Calculated properties

With r2SCAN+rVV10, we obtain for C16H16BClFeO3 [P-1] a mean Bader basin volume V_Bader of Fe of 10.0 Å^3, a mean Bader basin volume V_Bader of H of 6.8 Å^3, a mean Bader basin volume V_Bader of B of 5.4 Å^3, a mean Bader basin volume V_Bader of C of 10.3 Å^3, a mean Bader basin volume V_Bader of O of 18.5 Å^3 and a mean Bader basin volume V_Bader of Cl of 29.5 Å^3. With r2SCAN, we obtain for mercury [R-3m] a mean Bader basin volume V_Bader of Hg of 27.0 Å^3. With r2SCAN, we obtain for Sc4Rh5Al [P4/mmm] a mean Bader basin volume V_Bader of Sc of 9.9 Å^3, a mean Bader basin volume V_Bader of Rh of 22.4 Å^3 and a mean Bader basin volume V_Bader of Al of 6.8 Å^3. Calculations on Cu3Al [I4/mmm] with r2SCAN yield a mean Bader basin volume V_Bader of Cu of 13.7 Å^3 and a mean Bader basin volume V_Bader of Al of 7.1 Å^3. With r2SCAN, we obtain for KAg2YF6 [R3] a mean Bader basin volume V_Bader of K of 19.2 Å^3, a mean Bader basin volume V_Bader of Ag of 21.9 Å^3, a mean Bader basin volume V_Bader of Y of 12.6 Å^3 and a mean Bader basin volume V_Bader of F of 16.3 Å^3. Calculations on AmMg3P3 [P63/mmc] with r2SCAN yield a mean Bader basin volume V_Bader of Am of 21.1 Å^3, a mean Bader basin volume V_Bader of Mg of 6.8 Å^3 and a mean Bader basin volume V_Bader of P of 38.8 Å^3. With r2SCAN+U, we obtain for iron(III) niobate [C2/m] a mean Bader basin volume V_Bader of Fe of 7.8 Å^3, a mean Bader basin volume V_Bader of Nb of 9.5 Å^3 and a mean Bader basin volume V_Bader of O of 14.6 Å^3. Calculations on NaSnP [P63mc] with r2SCAN+rVV10 yield a mean Bader basin volume V_Bader of Na of 10.4 Å^3, a mean Bader basin volume V_Bader of Sn of 33.1 Å^3 and a mean Bader basin volume V_Bader of P of 32.0 Å^3.